Calculated properties

tetragonal VTiTa3C5 [I4mm], (110)-oriented surface, 4.4 Å thick film by r2SCAN -> mean density of states in a window of roughly ±0.2 eV centred on E_F 0.395 states/eV per atom
Al2RhLa, slab model of the (001) surface, thickness: approx. 11 Å, indexing: ordered cell by mTASK -> mean density of states in a window of roughly ±0.2 eV centred on E_F 0.542 states/eV per atom
tetragonal Pd2LaMg2 [I4/mmm], (100)-oriented surface, 4.1 Å thick film by HSE06 -> mean density of states in a window of roughly ±0.2 eV centred on E_F 0.337 states/eV per atom
tetragonal Cu4Ni4Pt [I4/mmm], (100)-oriented surface, 15.2 Å thick film by PBEsol -> mean density of states in a window of roughly ±0.2 eV centred on E_F 1.183 states/eV per atom, spin polarization around the Fermi energy -30.96 %, maximum atom-resolved spin moment 0.600 Bohr magnetons
tetragonal Au4Ti3 [I4/mmm], (100)-oriented surface, 6.7 Å thick film by r2SCAN (remark: doubtful) -> mean density of states in a window of roughly ±0.2 eV centred on E_F 0.615 states/eV per atom, spin polarization around the Fermi energy 16.88 %, maximum atom-resolved spin moment 1.295 Bohr magnetons
Ga2La2Mg, slab model of the (100) surface, thickness: approx. 8 Å, indexing: ordered cell by PBEsol -> mean density of states in a window of roughly ±0.2 eV centred on E_F 0.901 states/eV per atom
tetragonal PdRuTi4 [P4/mmm] by MVS -> mean density of states in a window of roughly ±0.2 eV centred on E_F 0.662 states/eV per atom
tetragonal Ir3Nb2Mg [P4/mmm], (110)-oriented surface, 4.1 Å thick film by r²SCAN+SOC (remark: doubtful) -> mean density of states in a window of roughly ±0.2 eV centred on E_F 0.702 states/eV per atom
CaLa2Ir [R-3m] by r2SCAN -> mean density of states in a window of roughly ±0.2 eV centred on E_F 0.918 states/eV per atom, mean Fermi velocity ⟨v_F⟩ 3.305 10⁵ m/s, polycrystalline shear modulus in the Voigt-Reuss-Hill approximation 10.79 GPa, Young's modulus (Voigt–Reuss–Hill average) 28.29 GPa, elastic stiffness constant C11 55.23 GPa, elastic stiffness constant C12 20.73 GPa
orthorhombic AuPd [Pmma], (100)-oriented surface, 9.3 Å thick film by HSE06 -> mean density of states in a window of roughly ±0.2 eV centred on E_F 0.431 states/eV per atom
BaAgSi [Immm], (100) surface, 8.9 Å film by r2SCAN (remark: doubtful) -> mean density of states in a window of roughly ±0.2 eV centred on E_F 0.667 states/eV per atom
VW [Imma] by mBEEF -> mean density of states in a window of roughly ±0.2 eV centred on E_F 0.806 states/eV per atom, mean Fermi velocity ⟨v_F⟩ 4.773 10⁵ m/s
monoclinic NbHf4C2N3 [Cm], (010)-oriented surface, 6.8 Å thick film by r2SCAN (remark: doubtful) -> mean density of states in a window of roughly ±0.2 eV centred on E_F 0.276 states/eV per atom
hexagonal ZrSeTe [P63mc], 2D sheet, 1 monolayer by optB86b-vdW -> mean density of states in a window of roughly ±0.2 eV centred on E_F 0.253 states/eV per atom
YRh2Zn4 [P42/mnm], (100) surface, 11.0 Å film by PBEsol -> mean density of states in a window of roughly ±0.2 eV centred on E_F 0.354 states/eV per atom
cubic RhSrAs [P213], (001)-oriented surface, 13.0 Å thick film by PBEsol -> mean density of states in a window of roughly ±0.2 eV centred on E_F 0.505 states/eV per atom
tetragonal SnZrHf [P4/nmm] by N12 -> mean density of states in a window of roughly ±0.2 eV centred on E_F 0.717 states/eV per atom
monoclinic Sn4Cu2Ni [C2/m], (010)-oriented surface, 10.3 Å thick film by r²SCAN+rVV10 -> mean density of states in a window of roughly ±0.2 eV centred on E_F 0.388 states/eV per atom
cubic Ga2Mg6N [Fm-3m], (111)-oriented surface, 5.0 Å thick film by HSE06 (remark: doubtful) -> mean density of states in a window of roughly ±0.2 eV centred on E_F 0.386 states/eV per atom
rhombohedral Sn4Ni3 [R-3m] by r2SCAN -> mean density of states in a window of roughly ±0.2 eV centred on E_F 0.360 states/eV per atom
tetragonal Rh8Ta [I4/mmm], (100)-oriented surface, 8.1 Å thick film by PBEsol -> mean density of states in a window of roughly ±0.2 eV centred on E_F 1.329 states/eV per atom
tetragonal Ag3Ti4 [I4/mmm], (110)-oriented surface, 10.2 Å thick film by PBEsol -> mean density of states in a window of roughly ±0.2 eV centred on E_F 1.214 states/eV per atom
monoclinic Sn2InAu8 [C2/m], (001)-oriented surface, 12.9 Å thick film by r2SCAN -> mean density of states in a window of roughly ±0.2 eV centred on E_F 0.280 states/eV per atom
hexagonal Zn3Pd2Sc3 [P-62m], (10-10)-oriented surface, 11.9 Å thick film by r2SCAN -> mean density of states in a window of roughly ±0.2 eV centred on E_F 0.783 states/eV per atom